First-principles data

[MACE-MPA-0 (machine-learned potential)] cubic LaBi [Fm-3m]: modulus of rigidity (Hill average) = 31.36 GPa, Hill Young's modulus EH = 77.45 GPa, second-order elastic constant C11 = 114.4 GPa, second-order elastic constant C12 = 15.84 GPa, second-order elastic constant C44 = 22.97 GPa, VRH Poisson's ratio = 0.235